Task: estimate the r2SCAN+rVV10 result for polar orthorhombic (Pca21) HfO₂ with Al on 12.5% of the cation sites and compensating vacancies on 3.12% of the O sites ((001) thin film, in-plane biaxial strain -2%, one Hf₂₈Al₄O₆₂ quasirandom supercell, homogeneous ferroelectric switching with the path passing through the tetragonal polymorph) (remark: not checked against measurements; a more distorted form of the stress-free polar phase is lower).
Answer: E_reversed − E_initial (dopants fixed in place) 17.5 meV per formula unit and spontaneous polarization P_s (half the switched charge along c) 39.7 μC/cm2